r2SCAN gives orthorhombic zinc beryllium oxide (Zn2BeO3) (Imm2) a powder d_eff of 3.82 pm/V, a largest second-harmonic generation d coefficient for all-parallel polarisations of 6.71 pm/V and a Miller's rule coefficient Δ of 0.180 pm/V. r2SCAN gives CrB-type YGe a phonon free energy F_ph(50 K) of 27 meV/atom, a phonon free energy F_ph(100 K) of 23 meV/atom, a phonon free energy F_ph(200 K) of 4 meV/atom, a phonon free energy F_ph(298 K) of -28 meV/atom, a phonon free energy F_ph(600 K) of -167 meV/atom and a phonon free energy F_ph(1000 K) of -411 meV/atom. r2SCAN predicts that CdZnS2 (P-4m2) has a highest electromechanical coupling k² in the thickness-shear mode of 2.4 %, a maximum effective transverse piezoelectric stress constant of a clamped thin film of 0.27 C/m2 and a largest energy harvesting figure of merit e_31,f²/ε of 0.89 GPa. r2SCAN predicts that orthorhombic zinc tin oxide (ZnSn2O5) (Cmcm) has an energy above the hull (EAH) of 85 meV/atom, an E_coh per atom of 4.50 eV/atom, a calculated density of 6.08 g/cm³ and a ΔH_f (incl. SOC) of -1.720 eV/atom.